Simulation summary

According to r2SCAN meta-GGA, Ag12Ga6Al [R-3] has an average atomic basin volume of silver from Bader analysis of 17.8 Å^3, an average atomic basin volume of gallium from Bader analysis of 15.9 Å^3 and an average atomic basin volume of aluminum from Bader analysis of 12.1 Å^3.
At the r2SCAN meta-GGA level, Ba2Pt6GeB [R-3m] shows an average atomic basin volume of barium from Bader analysis of 22.9 Å^3, an average atomic basin volume of platinum from Bader analysis of 21.1 Å^3, an average atomic basin volume of germanium from Bader analysis of 15.0 Å^3 and an average atomic basin volume of boron from Bader analysis of 6.5 Å^3.
According to r2SCAN meta-GGA, alpha-Ta5Si3 [I4/mcm] has an average atomic basin volume of tantalum from Bader analysis of 15.1 Å^3 and an average atomic basin volume of silicon from Bader analysis of 17.0 Å^3.
At the r2SCAN meta-GGA level, Na2TiSi4O11·2H2O [P42_12] shows an average atomic basin volume of sodium from Bader analysis of 8.7 Å^3, an average atomic basin volume of titanium from Bader analysis of 7.8 Å^3, an average atomic basin volume of hydrogen from Bader analysis of 2.2 Å^3, an average atomic basin volume of silicon from Bader analysis of 2.7 Å^3 and an average atomic basin volume of oxygen from Bader analysis of 18.2 Å^3.
According to r2SCAN meta-GGA, CeRuSiH [P4/nmm] has an average atomic basin volume of cerium from Bader analysis of 20.2 Å^3, an average atomic basin volume of ruthenium from Bader analysis of 18.9 Å^3, an average atomic basin volume of silicon from Bader analysis of 17.0 Å^3 and an average atomic basin volume of hydrogen from Bader analysis of 8.7 Å^3.
According to r2SCAN meta-GGA, Ti5B2Te [I4/mcm] has an average atomic basin volume of titanium from Bader analysis of 11.4 Å^3, an average atomic basin volume of boron from Bader analysis of 14.3 Å^3 and an average atomic basin volume of tellurium from Bader analysis of 29.5 Å^3.
According to r2SCAN+rVV10, SrBi [C2/m] has an average atomic basin volume of strontium from Bader analysis of 22.0 Å^3 and an average atomic basin volume of bismuth from Bader analysis of 51.1 Å^3.
At the r2SCAN meta-GGA level, Ra4Ce3O10 [I4/mmm] shows an average atomic basin volume of radium from Bader analysis of 28.7 Å^3, an average atomic basin volume of cerium from Bader analysis of 15.1 Å^3 and an average atomic basin volume of oxygen from Bader analysis of 15.8 Å^3.
According to r2SCAN+rVV10, tetraphosphorus heptasulfide [P2_1/c] has an average atomic basin volume of phosphorus from Bader analysis of 15.1 Å^3 and an average atomic basin volume of sulfur from Bader analysis of 28.7 Å^3.
According to r2SCAN+U, Sr5Ca3CoFe7O24 [Cm] has an average atomic basin volume of strontium from Bader analysis of 14.8 Å^3, an average atomic basin volume of calcium from Bader analysis of 11.6 Å^3, an average atomic basin volume of cobalt from Bader analysis of 7.0 Å^3, an average atomic basin volume of iron from Bader analysis of 6.6 Å^3 and an average atomic basin volume of oxygen from Bader analysis of 11.8 Å^3.
According to r2SCAN meta-GGA, BaSrNi2P2 [P-3m1] has an average atomic basin volume of barium from Bader analysis of 25.5 Å^3, an average atomic basin volume of strontium from Bader analysis of 18.3 Å^3, an average atomic basin volume of nickel from Bader analysis of 16.7 Å^3 and an average atomic basin volume of phosphorus from Bader analysis of 24.1 Å^3.
At the r2SCAN+rVV10 level, KTlPb2Cl6 [R3] shows an average atomic basin volume of potassium from Bader analysis of 21.9 Å^3, an average atomic basin volume of thallium from Bader analysis of 34.8 Å^3, an average atomic basin volume of lead from Bader analysis of 24.9 Å^3 and an average atomic basin volume of chlorine from Bader analysis of 34.8 Å^3.
At the r2SCAN meta-GGA level, beta-tridymite silicon(IV) oxide shows an average atomic basin volume of silicon from Bader analysis of 2.6 Å^3 and an average atomic basin volume of oxygen from Bader analysis of 18.7 Å^3.
According to r2SCAN+rVV10, TiSbS4 [P2/m] has an average atomic basin volume of titanium from Bader analysis of 9.0 Å^3, an average atomic basin volume of antimony from Bader analysis of 16.1 Å^3 and an average atomic basin volume of sulfur from Bader analysis of 26.3 Å^3.
At the r2SCAN meta-GGA level, EuNi2 [Fd-3m] shows an average atomic basin volume of europium from Bader analysis of 17.1 Å^3 and an average atomic basin volume of nickel from Bader analysis of 14.9 Å^3.
According to r2SCAN meta-GGA, Ca2MnPt3Ga4 [P-4m2] has an average atomic basin volume of calcium from Bader analysis of 13.6 Å^3, an average atomic basin volume of manganese from Bader analysis of 14.8 Å^3, an average atomic basin volume of platinum from Bader analysis of 27.0 Å^3 and an average atomic basin volume of gallium from Bader analysis of 16.1 Å^3.
According to r2SCAN meta-GGA, LaY2Cu2Ga2 [R-3m] has an average atomic basin volume of lanthanum from Bader analysis of 23.9 Å^3, an average atomic basin volume of yttrium from Bader analysis of 19.5 Å^3, an average atomic basin volume of copper from Bader analysis of 21.1 Å^3 and an average atomic basin volume of gallium from Bader analysis of 26.9 Å^3.
According to r2SCAN meta-GGA, CaPtGe [Pnma] has an average atomic basin volume of calcium from Bader analysis of 12.9 Å^3, an average atomic basin volume of platinum from Bader analysis of 26.9 Å^3 and an average atomic basin volume of germanium from Bader analysis of 19.0 Å^3.
According to r2SCAN meta-GGA, Co(dca)2 [Pnnm] has an average atomic basin volume of cobalt from Bader analysis of 9.0 Å^3, an average atomic basin volume of carbon from Bader analysis of 7.7 Å^3 and an average atomic basin volume of nitrogen from Bader analysis of 18.3 Å^3.
According to r2SCAN meta-GGA, Mg3Ag6Al2 [P-1] has an average atomic basin volume of magnesium from Bader analysis of 6.4 Å^3, an average atomic basin volume of silver from Bader analysis of 23.9 Å^3 and an average atomic basin volume of aluminum from Bader analysis of 16.2 Å^3.
At the r2SCAN meta-GGA level, Hf4SiC2Sb [P-6m2] shows an average atomic basin volume of hafnium from Bader analysis of 13.2 Å^3, an average atomic basin volume of silicon from Bader analysis of 22.9 Å^3, an average atomic basin volume of carbon from Bader analysis of 14.2 Å^3 and an average atomic basin volume of antimony from Bader analysis of 26.7 Å^3.
According to r2SCAN+rVV10, dilanthanum tritelluride [I-42d] has an average atomic basin volume of lanthanum from Bader analysis of 23.0 Å^3 and an average atomic basin volume of tellurium from Bader analysis of 40.7 Å^3.
At the r2SCAN meta-GGA level, PbGa2S4 [Fddd] shows an average atomic basin volume of lead from Bader analysis of 24.7 Å^3, an average atomic basin volume of gallium from Bader analysis of 12.4 Å^3 and an average atomic basin volume of sulfur from Bader analysis of 28.3 Å^3.
According to r2SCAN meta-GGA, EuPtCd [Pnma] has an average atomic basin volume of europium from Bader analysis of 19.8 Å^3, an average atomic basin volume of platinum from Bader analysis of 28.4 Å^3 and an average atomic basin volume of cadmium from Bader analysis of 21.0 Å^3.